| Formula | Case | Method | Remark | log10(k_des/s⁻¹) at 200 °C | log10(k_des/s⁻¹) at 300 °C | log10(k_des/s⁻¹) at 400 °C |
|---|---|---|---|---|---|---|
| AlH2(acac) fragment on mixed-terminated (Al/Co) CoAl(110) | acac: acetylacetonate | detailed balance with unit sticking on r²SCAN+rVV10//rev-vdW-DF2 | the same calculation in rev-vdW-DF2 missed its lab check on binding energies; some starts fell apart, so it may be short-lived; the slab's lower magnetic state isn't used | -24.3 | -17.0 | -11.8 |
| Al(CH3CH(CH2)CH3)2(CH2CHCH2) adsorbed on Al/Rh-terminated RhAl(110) | - | detailed balance with unit sticking on RPBE//rev-vdW-DF2 | the same calculation in rev-vdW-DF2 missed its lab check on binding energies; a bond is so stretched that an adsorbate may be little more than its pieces | 10.8 | 12.2 | 13.2 |
| adsorbed CH3I on Mo(110) | - | detailed balance with unit sticking on RPBE//rev-vdW-DF2 | the same calculation in rev-vdW-DF2 missed its lab check on binding energies | 9.6 | 10.5 | 11.1 |
| chd adsorbed on Si-terminated tetragonal MoSi2(112) | chd: 1,3-cyclohexadiene | detailed balance with unit sticking on r²SCAN+rVV10//rev-vdW-DF2 | the same calculation in rev-vdW-DF2 missed its lab check on binding energies | -3.6 | 0.2 | 2.9 |
| adsorbed SiF3N(CH3)2 on the Si termination of C49-TiSi2(021) (indexed with a < c < b) | - | detailed balance with unit sticking on r²SCAN+rVV10//rev-vdW-DF2 | the same calculation in rev-vdW-DF2 missed its lab check on binding energies | 11.8 | 12.7 | 13.2 |
| Rh(CH2CHCHCH2)Cp adsorbed on Rh(211) | - | detailed balance with unit sticking on RPBE//rev-vdW-DF2 | the same calculation in rev-vdW-DF2 missed its lab check on binding energies | 3.9 | 6.3 | 7.9 |
| Si3H8 on the Ni/Si-terminated (111) surface of NiSi | - | detailed balance with unit sticking on rev-vdW-DF2 | this method missed its lab check on binding energies; some starts fell apart, so it may be short-lived | 10.6 | 11.6 | 12.2 |
| CO on the Al/Sc-terminated (111) surface of Al3Sc | - | detailed balance with unit sticking on RPBE//rev-vdW-DF2 | the same calculation in rev-vdW-DF2 missed its lab check on binding energies; some starts fell apart, so it may be short-lived | 7.5 | 8.8 | 9.7 |
| MoI3 on the Si-terminated (110) surface of Mo5Si3 | - | detailed balance with unit sticking on RPBE//rev-vdW-DF2 | the same calculation in rev-vdW-DF2 missed its lab check on binding energies | -21.5 | -14.4 | -9.5 |
| surface-bound WOCl on silicon-terminated tetragonal WSi2(112) | - | detailed balance with unit sticking on optB88-vdW//rev-vdW-DF2 | the same calculation in rev-vdW-DF2 missed its lab check on binding energies | -44.0 | -33.1 | -25.5 |
| atomic Br adsorbed on Al-terminated Al3Ta(110) | - | detailed balance with unit sticking on r²SCAN+rVV10//rev-vdW-DF2 | the same calculation in rev-vdW-DF2 missed its lab check on binding energies | -22.6 | -16.3 | -11.8 |
| AlH2(CH2CHCH2) on the Al/Ir-terminated (110) surface of IrAl | - | detailed balance with unit sticking on rev-vdW-DF2 | this method missed its lab check on binding energies; a bond is so stretched that an adsorbate may be little more than its pieces | -21.6 | -14.9 | -10.2 |
| CH3Br adsorbed on Si-terminated Mo3Si(110) | - | detailed balance with unit sticking on rev-vdW-DF2 | this method missed its lab check on binding energies | 9.5 | 10.4 | 11.0 |
| NO on the Co/Si-terminated (110) surface of CoSi2 | - | detailed balance with unit sticking on RPBE//rev-vdW-DF2 | the same calculation in rev-vdW-DF2 missed its lab check on binding energies | -2.1 | 1.0 | 3.2 |
| Hacac adsorbed on Si-terminated IrSi(011) (axes b < a < c) | Hacac: acetylacetone (enol) | detailed balance with unit sticking on optB88-vdW//rev-vdW-DF2 | the same calculation in rev-vdW-DF2 missed its lab check on binding energies | 1.8 | 4.8 | 6.9 |
| SiI3CH2CHCH2 adsorbed on Ni-terminated δ-Ni2Si(100) (axes b < a < c) | - | detailed balance with unit sticking on rev-vdW-DF2 | this method missed its lab check on binding energies; some starts fell apart, so it may be short-lived | -5.7 | -1.3 | 1.8 |